an interstitial O2 molecule in amorphous InGaZnO4 of low density (5.24 g/cm³), at a site beside a void where it rests at charge 0 as a triplet O2 molecule, with O bonded to no metal, and O bonded to no metal, Fermi level at the conduction band minimum, against O2 gas; HSE06 (relaxed in HSE06) (remark: a learned potential made the glass; not checked against measurements, and a related check on crystals missed; without dispersion; one site in one model); formation energy (charge 0) 0.05 eV
O at an interstitial site in amorphous In-Ga-Zn oxide (In:Ga:Zn = 3:2:1 at. ratio), at a site where it rests at charge 0 as a peroxide ion, with O bonded to Ga at 1.91 Å, In at 2.16 Å, and O bonded to Zn at 1.98 Å, Ga at 2.01 Å, Fermi level at the conduction band minimum, against ½O2; DD-PBE0 (remark: a learned potential made the glass; not checked against measurements, and a related check on crystals missed; a single hole may be bound too weakly; one site in one model); formation energy (charge -1) 0.09 eV
CH3CHCHCH2 on Mo(110); rev-vdW-DF2 (remark: this method missed its lab check); formation energy (against CH4(g) and H2(g)) 1.69 eV
chlorine-on-oxygen substitutional defect in amorphous indium-gallium-zinc oxide (In:Ga:Zn molar ratio of 5:1:3), at an O site originally bonded to Zn at 1.99 Å, In at 2.05 Å, In at 2.09 Å, Fermi level at the conduction band minimum, against ½Cl2 and ½O2; HSE06 (relaxed in HSE06) (remark: a learned potential made the glass; not checked against measurements; one site in one model); formation energy (charge +1) 1.04 eV
CH3CC(O)CHC on Ru(0001); rev-vdW-DF2 (remark: this method missed its lab check); formation energy (against CH4(g), H2O(g) and H2(g)) 4.68 eV
ruthenium aluminide [Pm-3m, No. 221], neutral vacant aluminum site; PBEsol on r2SCAN geometries (remark: not checked against measurements; the vacancy wasn't relaxed in its final electronic state; the vacancy reconstructs); formation energy (against bulk Al) 3.79 eV
Rh(CH3C(CH2)CH3)(PF3)2 adsorbed on Al/Rh-terminated RhAl(110); optB88-vdW//rev-vdW-DF2 (remark: the same calculation in rev-vdW-DF2 missed its lab check; a bond is so stretched that an adsorbate may be little more than its pieces; some starts fell apart, so it may be short-lived); formation energy (against Rh(s), CH4(g), HF(g), PH3(g) and H2(g)) -2.91 eV
CH3CH2CHC adsorbed on Sc/Si-terminated ScSi(010) (axes c < a < b); rev-vdW-DF2 (remark: this method missed its lab check; the program warned about an electronic state); formation energy (against CH4(g) and H2(g)) 3.42 eV
interstitial O2 in a-InGaZnO with In:Ga:Zn = 1:4:1, at a site beside a void where it rests at charge 0 as a triplet O2 molecule, with O bonded to Zn at 2.37 Å, and O bonded to Zn at 2.50 Å, Fermi level at the conduction band minimum, against O2 gas; HSE06 (remark: a learned potential made the glass; not checked against measurements, and a related check on crystals missed; without dispersion; one site in one model); formation energy (charge 0) 0.89 eV; formation energy (charge -1) -0.12 eV; formation energy (charge -2) -0.40 eV
nitrogen-on-oxygen substitutional defect in amorphous indium-gallium-zinc oxide (In:Ga:Zn molar ratio of 10:1:1), at an O site originally bonded to In at 2.09 Å, In at 2.15 Å, In at 2.26 Å, In at 2.42 Å, Fermi level at the conduction band minimum, against ½N2 and ½O2; r²SCAN (remark: a learned potential made the glass; not checked against measurements, and a related check on crystals missed; one site in one model); formation energy (charge -1) 4.21 eV
Ti(HN(CH3)2)N adsorbed on N/Ti-terminated TiN(100); rev-vdW-DF2 (remark: this method missed its lab check); formation energy (against Ti(s), CH4(g), NH3(g) and H2(g)) 1.57 eV
CH3CH(CH3)NCHCNCH(CH3)CH3/CoSi2(111) (Si-terminated); RPBE//rev-vdW-DF2 (remark: the same calculation in rev-vdW-DF2 missed its lab check); formation energy (against CH4(g), NH3(g) and H2(g)) 9.12 eV